First-principles data

[RPBE//rev-vdW-DF2] AlCl3I* → AlCl2I* + Cl* on Al/Cu-terminated θ-CuAl2(101) (remark: this method puts whole depositions too far uphill): energy change of the surface reaction, each species adsorbed on its own = -0.72 eV
[r²SCAN] amorphous ternary oxide containing indium and zinc in a mole ratio of 1 to 2, O atom (neighbours Zn at 1.89 Å (which has 3 O), Zn at 1.96 Å (4 O), Zn at 2.00 Å (4 O), Zn at 2.05 Å (4 O); 3.11 Å from the defect) at an O vacancy (charge 0; the missing O was bonded to 2 In and 2 Zn; nearest metals In at 1.5 Å, Zn at 1.9 Å, Zn at 2.4 Å, In at 2.5 Å and Zn at 2.9 Å) (remark: not checked against measurements; a learned potential made the glass; includes a lasting rearrangement of the glass; with the core hole its sign may differ): initial-state O 1s binding energy relative to the average for oxygen in the defect-free film = 0.05 eV, defect-induced initial-state shift in the O 1s binding energy of the same atom = 0.34 eV
[ωB97M-V/SMD//B3LYP-D4] joint attack of HF and H3O⁺ on SiF3-OTi(OH)3 (a cluster representing titanium silicate) that breaks the Si–O bond in water, 3 further explicit waters, etchant at 1 mol/L, its parts already together, associative path (remark: this method missed its lab check; the metal has fewer neighbors than in many solids, so may react far more easily than its film; the metal may hold too few waters; forms with a further bridge, which can be much lower, were left out): gas-phase ΔEel part of the activation Gibbs energy at 25 °C = 160.5 kJ mol⁻¹, implicit-solvent correction to the activation free energy at 25 °C = -121.3 kJ mol⁻¹, zero-point energy contribution to the Gibbs free energy of activation at 25 °C = -6.3 kJ mol⁻¹, thermal enthalpy correction to ΔG‡ (excluding ZPE) at 25 °C = -0.3 kJ mol⁻¹, entropy term (-TΔS) of the free energy barrier at 25 °C = 0.1 kJ mol⁻¹
[HSE06] substitutional C on an O site with added H near the amorphous HfO2/amorphous In2O3 interface, 2.3 Å into the amorphous In2O3 from interface 1 (remark: one site in one model): total spin magnetisation in charge state +5 = 0.00 Bohr magnetons